First-principles data

silicon (100)-(2×1) with a single chlorine on each dimer atom, etch step (*Si)2(*SiCl)SiCl + Cl(g) → (*Si)(*SiCl)SiCl2 + *Si• (Cl• breaking the Si-Si back bond; biaxially strained by +2%), surface unit cell of 1.23 nm² / RPBE//r²SCAN+rVV10 (remark: r2SCAN+rVV10 missed its lab check on barriers; a barrierless path may exist; semilocal DFT tends to lower or remove radicals' barriers; the saddle may be that of another motion) / ΔE‡ relative to the adsorbed state 0.19 eV / activation barrier in the reverse direction 0.88 eV
a-SiO2 with a surface fluorine concentration of 4.1 at./nm², etch step (*O)2SiF2 + ClF3(g) → (*O)SiF3 + *OClF2 (ClF3 breaking the Si-O back bond), site: Si, initial bonds: F 1.56 Å, F 1.58 Å, O 1.60 Å, O 1.61 Å, bond broken: 1.61 Å, cell area: 1.45 nm² / HSE06-D3(BJ)//r²SCAN+rVV10 with a CCSD(T) cluster correction (remark: r2SCAN+rVV10 missed its lab check on barriers; a lower path may exist; one patch of a glass that a learned potential made; one site of one small amorphous model; the surface is metastable, as it has a lower form) / intrinsic activation barrier (referenced to the adsorbed reactants) 1.09 eV / saddle-point energy relative to the separated-reactant asymptote 0.71 eV / backward activation energy Ea,b 0.89 eV / overall energy barrier (largest rise from any state to a later one) 1.09 eV